{"formula": "Ca3Co2O6(11-1) slab", "sg": "C2/c", "case": "terminated by 2 Ca over 2 O", "xc": "r2SCAN+U", "surface formation energy [J m⁻²]": 1.15}